Task: estimate the r²SCAN+rVV10 result for initially bare α-Al2O3(1-102) with 6.6 × 10¹⁴ O atoms/cm² each replaced by 2 Br (1.22 nm^2 surface supercell) (remark: a rebuilt layer, which a real surface needn't reach).
Answer: N_broken (back bonds, per cell) 28

Task: estimate the r²SCAN+rVV10 result for AlN(0001) with a 3/4 ratio of F to top-layer Al, after replacement of 1.0 N per nm² with 3 F per N (1.00 nm^2 surface supercell) (remark: a rebuilt layer, which a real surface needn't reach; the polar slab has an unscreened field).
Answer: N_broken (back bonds, per cell) 2

Q: What does r²SCAN+rVV10 give for the initially bare rutile SnO2(110) surface at HF coverage of 0.8 nm⁻² (1.29 nm^2 surface supercell) (remark: sensitive to the slab's thickness)?
A: The N_broken (back bonds, per cell) is 0.

Q: What does r²SCAN+rVV10 give for the fluorinated rutile GeO2(110) surface (5.6 terminal and 5.6 bridging F per nm²) after adsorption of 0.9 HF per nm² (1.07 nm^2 surface supercell) (remark: sensitive to the slab's thickness)?
A: The N_broken (back bonds, per cell) is 0.